{"compound": "orthorhombic TiBaO3", "system": "+3% uniaxial strain along [010], other dimensions held", "method": "PBEsol", "hole mass (harmonic mean over directions) [m_e]": 1.221, "energy relative to the unstrained cell [meV/atom]": 7.951, "uniaxial stress, positive in tension [GPa]": 6.640}
{"compound": "Zn2Mg2S3Se", "space_group": "Amm2", "system": "+2% biaxial strain in the (100) plane", "method": "PW91", "hole mass (harmonic mean over directions) [m_e]": 0.507}
{"compound": "Mo3WTe8", "space_group": "Imm2", "system": "-1.2% biaxial strain in the (001) plane", "method": "optB88-vdW", "hole mass (harmonic mean over directions) [m_e]": 1.352}
{"compound": "Al3Ga2As5", "space_group": "I-4m2", "system": "+1.6% biaxial strain in the (001) plane, other dimensions held", "method": "PBE", "hole mass (harmonic mean over directions) [m_e]": 0.143, "energy relative to the unstrained cell [meV/atom]": 5.207, "mean in-plane stress, positive in tension [GPa]": 2.210}
{"compound": "Na3BN2", "space_group": "P2_1/c", "system": "-0.8% biaxial strain in the (100) plane", "method": "PBEsol", "hole mass (harmonic mean over directions) [m_e]": 3.070, "energy relative to the unstrained cell [meV/atom]": 0.510, "mean in-plane stress, positive in tension [GPa]": -0.677}
{"compound": "Zr3SrBa2O9", "space_group": "Amm2", "method": "PBE", "remark": "doubtful", "hole mass (harmonic mean over directions) [m_e]": 1.304}
{"compound": "Sc2Ge2S5", "space_group": "P-3m1", "method": "rVV10", "hole mass (harmonic mean over directions) [m_e]": 0.559}
{"compound": "SnSi3S8", "space_group": "C2", "system": "+1.8% shear strain between [010] and [001]", "method": "PBE", "remark": "doubtful", "hole mass (harmonic mean over directions) [m_e]": 1.608}
{"compound": "AlGaSc2S6", "space_group": "Cm", "method": "mBJ", "hole mass (harmonic mean over directions) [m_e]": 1.306}
{"compound": "SiSn", "space_group": "R3m", "system": "-3% biaxial strain in the (0001) plane, other dimensions held", "method": "PBE", "hole mass (harmonic mean over directions) [m_e]": 0.120, "energy relative to the unstrained cell [meV/atom]": 23.95, "mean in-plane stress, positive in tension [GPa]": -4.836}
{"compound": "TiGe3O8", "space_group": "C2/m", "system": "+2% biaxial strain in the (010) plane", "method": "r2SCAN", "hole mass (harmonic mean over directions) [m_e]": 1.554, "energy relative to the unstrained cell [meV/atom]": 8.397, "mean in-plane stress, positive in tension [GPa]": 7.213}
{"compound": "ZrHfPbBaO6", "space_group": "Pmmm", "system": "+1% uniaxial strain along [010]", "method": "rSCAN", "remark": "doubtful", "hole mass (harmonic mean over directions) [m_e]": 1.665}
{"compound": "In2PAs", "space_group": "Pmn2_1", "method": "revPBE+D3(BJ)", "remark": "doubtful: the gap is so narrow that the bands may be inverted", "hole mass (harmonic mean over directions) [m_e]": 0.061}
{"compound": "Mg2Cd4S3Se3", "space_group": "P3m1", "method": "rSCAN", "hole mass (harmonic mean over directions) [m_e]": 0.483}
{"compound": "orthorhombic LaInO3", "space_group": "Pnma", "system": "-0.75% uniaxial strain along [010]", "method": "PBE", "hole mass (harmonic mean over directions) [m_e]": 1.144, "energy relative to the unstrained cell [meV/atom]": 0.352, "uniaxial stress, positive in tension [GPa]": -0.898}
{"compound": "Zn3Mg4O7", "space_group": "R-3m", "system": "R-3m order with 43% unlike pairs", "method": "PBE", "hole mass (harmonic mean over directions) [m_e]": 1.133, "energy relative to the R3m order [meV/atom]": -1.430}
{"compound": "TiSiO4", "space_group": "C2", "method": "MS2", "remark": "doubtful", "hole mass (harmonic mean over directions) [m_e]": 1.696}
{"compound": "SrCsBr3", "space_group": "Pnma", "system": "-2.25% uniaxial strain along [010]", "method": "PBEsol", "remark": "doubtful", "hole mass (harmonic mean over directions) [m_e]": 1.168}
{"compound": "PaYBa2O6", "space_group": "Fm-3m", "method": "PBEsol", "hole mass (harmonic mean over directions) [m_e]": 0.987}
{"compound": "Mo2S3Te", "space_group": "Imm2", "system": "-0.8% uniaxial strain along [100]", "method": "PBE+D3(BJ)", "remark": "doubtful: the gap is so narrow that the bands may be inverted", "hole mass (harmonic mean over directions) [m_e]": 1.880}
{"compound": "Na2Zn2CSe", "space_group": "P4mm", "system": "+3% uniaxial strain along [110]", "method": "PBEsol", "remark": "doubtful", "hole mass (harmonic mean over directions) [m_e]": 0.758}
{"compound": "AgAlSSe", "space_group": "Cc", "system": "+1.5% biaxial strain in the (010) plane, other dimensions held", "method": "PBEsol+D3(BJ)", "hole mass (harmonic mean over directions) [m_e]": 0.494}
{"compound": "HfZrSr2O6", "space_group": "P4mm", "method": "PW91", "remark": "doubtful", "hole mass (harmonic mean over directions) [m_e]": 1.367}
{"compound": "LiI", "space_group": "P63mc", "system": "-1.5% biaxial strain in the (0001) plane", "method": "PBEsol", "hole mass (harmonic mean over directions) [m_e]": 0.906, "energy relative to the unstrained cell [meV/atom]": 1.059, "mean in-plane stress, positive in tension [GPa]": -0.362}